compound	space group	case	method	result
FeCoPtNi	Pmmm	+1.8% shear strain between [001] and [010]	PBEsol	N(E) within ~0.2 eV of EF 0.717 states/eV per atom; DOS spin polarization near EF -41.26 %; max. atomic spin moment ms 2.844 μ_B; strain-induced change in total energy 1.911 meV per atom; σ_shear 2.807 GPa
Fe₇W	Im-3m, #229	-	LDA	N(E) within ~0.2 eV of EF 0.700 states/eV per atom; DOS spin polarization near EF 0.95 %; max. atomic spin moment ms 2.285 μ_B
ordered Si₀.₅Ge₀.₅	Pmma, #51	-	PBEsol	unit cell dimension a 3.918 Å; b-axis lattice constant 3.924 Å; lattice parameter c 5.538 Å; crystallographic density Dx 3.929 g/cm^3; mean NN distance 2.383 Å
half-Heusler titanium cobalt antimonide	F-43m, #216	biaxial ε∥ = +1.2%, (111) plane	PBE	min. optical phonon freq. at Γ (imag. as negative) 220.7 1/cm; average ε∞ 20.64; directionally averaged long-wavelength refractive index 4.543
Ti₆AlSiC₄	P-6m2, #187	-	PBE	ΔHf -0.9 eV per atom
La2BiAlO6	P-6m2	-	PBEsol0	theoretical minimum vertical band gap 4.387 eV
HgBe3S2Se2	Pmm2	+2% biaxial strain in the (010) plane, other dimensions held	HSE06@PBE	theoretical minimum vertical band gap 2.343 eV
PdNiGe2	Pmn21	-	SevenNet-0 (machine-learned potential)	Hill-averaged shear modulus GH 22.12 GPa; isotropic Young's modulus in the Voigt–Reuss–Hill (VRH) scheme 62.44 GPa